Computed values

Cu<sub>6</sub>As<sub>2</sub>Se(001) slab in P4/nmm, No. 129, slab: large
functional: RPBE
adsorption energy of H by RPBE: 0.66 eV
adsorption energy of CO by RPBE: -0.26 eV
adsorption energy of H less that of CO by RPBE: 0.92 eV

CuRuMn<sub>2</sub>(001) slab in P4/mmm, No. 123, slab: large
functional: RPBE
adsorption energy of H by RPBE: -0.36 eV
adsorption energy of N by RPBE: -0.51 eV
adsorption energy of H less that of N by RPBE: 0.14 eV

MnCoNiGa in P4/nmm, (100) surface
functional: RPBE
adsorption energy of H by RPBE: -0.70 eV
adsorption energy of N by RPBE: -0.62 eV
adsorption energy of H less that of N by RPBE: -0.08 eV

Mo<sub>6</sub>NdSb<sub>2</sub>Te<sub>6</sub>(11-20) slab in R-3, No. 148
functional: RPBE
adsorption energy of H by RPBE: -0.12 eV

AlYLa<sub>2</sub>Br<sub>3</sub>(100) slab in P4/mmm, No. 123
functional: RPBE
adsorption energy of H by RPBE: -0.18 eV

Ga<sub>2</sub>Ho(10-11) slab in P6/mmm, No. 191
functional: RPBE
adsorption energy of H by RPBE: -0.24 eV

Pd<sub>3</sub>NbTe(001) slab in Pmmm, No. 47
functional: RPBE
adsorption energy of H by RPBE: -0.07 eV

vasilite (Pd<sub>16</sub>S<sub>7</sub>), (111) facet
functional: RPBE
adsorption energy of H by RPBE: -0.31 eV

Ga<sub>4</sub>ZnCu<sub>11</sub>(001) slab in Pmm2, No. 25
functional: RPBE
remark: relaxed again to a volume 8% larger than its try's
adsorption energy of H by RPBE: -0.05 eV
adsorption energy of CH3 by RPBE: 0.90 eV
adsorption energy of H less that of CH3 by RPBE: -0.95 eV

Zn<sub>11</sub>Ca in I4<sub>1</sub>/amd, No. 141, slab: large
functional: RPBE
remark: relaxed again to a volume 9% larger than its try's
adsorption energy of H by RPBE: 0.04 eV
adsorption energy of CO by RPBE: -0.35 eV
adsorption energy of H less that of CO by RPBE: 0.39 eV

MnBa<sub>3</sub>O<sub>5</sub>(101) slab in I4/mcm, No. 140
functional: RPBE
adsorption energy of H by RPBE: -0.89 eV

Pt<sub>8</sub>Rh<sub>4</sub>Li<sub>6</sub>Ge<sub>3</sub>Si<sub>3</sub>(100) slab in C2/m, No. 12
functional: RPBE
adsorption energy of H by RPBE: -0.43 eV
adsorption energy of OH by RPBE: 0.08 eV
adsorption energy of H less that of OH by RPBE: -0.51 eV

Bi<sub>2</sub>SnGa<sub>2</sub>(116) slab in I4/mmm, No. 139
functional: RPBE
remark: relaxed again to a volume 9% larger than its try's
adsorption energy of H by RPBE: 0.36 eV
adsorption energy of OH by RPBE: -0.02 eV
adsorption energy of H less that of OH by RPBE: 0.39 eV

Zr<sub>3</sub>CN<sub>2</sub>(001) slab in I4/mmm, No. 139, slab: large
functional: RPBE
adsorption energy of H by RPBE: 0.40 eV

Ni15O14 in C2/m, (100) surface
functional: RPBE
adsorption energy of H by RPBE: -0.35 eV

Ni<sub>5</sub>As<sub>4</sub>S<sub>2</sub>(0001) slab in P-3m1, No. 164
functional: RPBE
adsorption energy of H by RPBE: 0.18 eV

Cd<sub>2</sub>Cu<sub>2</sub>MnTi<sub>2</sub>(001) slab in I4/mmm, No. 139, slab: large
functional: RPBE
adsorption energy of H by RPBE: 0.49 eV

Al<sub>2</sub>ReW<sub>8</sub>Si<sub>6</sub>(001) slab in I4mm, No. 107
functional: RPBE
adsorption energy of H by RPBE: -0.61 eV

CdPt<sub>2</sub>Ti(001) slab in Pmma, No. 51
functional: RPBE
adsorption energy of H by RPBE: 0.18 eV

Chevrel-phase Mo<sub>6</sub>ThS<sub>8</sub>(11-20) slab
functional: RPBE
adsorption energy of H by RPBE: 0.57 eV

CoNiGeAs in Pmn21, (101) surface, slab: large
functional: RPBE
adsorption energy of H by RPBE: -0.02 eV
adsorption energy of O by RPBE: 0.90 eV
adsorption energy of H less that of O by RPBE: -0.92 eV

Rh<sub>4</sub>Sc<sub>3</sub>MgTe<sub>4</sub>(110) slab in P-43m, No. 215
functional: RPBE
adsorption energy of H by RPBE: -0.24 eV

Sn<sub>2</sub>Ga<sub>3</sub>Rh<sub>2</sub>Ni<sub>2</sub>(001) slab in P4/nmm, No. 129, slab: large
functional: RPBE
adsorption energy of H by RPBE: 0.43 eV

AlCo<sub>3</sub>Fe<sub>2</sub>(11-20) slab in P-3m1, No. 164
functional: RPBE
adsorption energy of H by RPBE: -0.61 eV
adsorption energy of N by RPBE: -0.60 eV
adsorption energy of H less that of N by RPBE: -0.01 eV

Sb<sub>3</sub>Se<sub>2</sub>(0001) slab in R-3m, No. 166
functional: RPBE
adsorption energy of H by RPBE: 0.01 eV

TiMnN<sub>2</sub>(110) slab in P4/nmm, No. 129, slab: large
functional: RPBE
adsorption energy of H by RPBE: -0.12 eV
adsorption energy of OH by RPBE: -0.56 eV
adsorption energy of H less that of OH by RPBE: 0.44 eV

β-P<sub>4</sub>S<sub>3</sub>I<sub>2</sub>(100) slab
functional: RPBE
adsorption energy of H by RPBE: 0.67 eV

BiPt<sub>4</sub>Pd<sub>4</sub>(301) slab in I4/mmm, No. 139
functional: RPBE
adsorption energy of H by RPBE: -0.55 eV
adsorption energy of CO by RPBE: -1.68 eV
adsorption energy of H less that of CO by RPBE: 1.13 eV

Ag<sub>3</sub>Pt(111) slab in Pm-3m, No. 221
functional: RPBE
adsorption energy of H by RPBE: -0.24 eV

TiScAsP(001) slab in P4/nmm, No. 129, slab: large
functional: RPBE
adsorption energy of H by RPBE: 0.55 eV
adsorption energy of CO by RPBE: -0.66 eV
adsorption energy of H less that of CO by RPBE: 1.21 eV

Al<sub>2</sub>Ni<sub>20</sub>VB<sub>6</sub>(111) slab in Fm-3m, No. 225
functional: RPBE
adsorption energy of H by RPBE: -0.41 eV
adsorption energy of OH by RPBE: -0.06 eV
adsorption energy of H less that of OH by RPBE: -0.35 eV

V8GeSi9As6 in Pmm2, (001) surface
functional: RPBE
adsorption energy of H by RPBE: -0.12 eV
adsorption energy of S by RPBE: -0.88 eV
adsorption energy of H less that of S by RPBE: 0.76 eV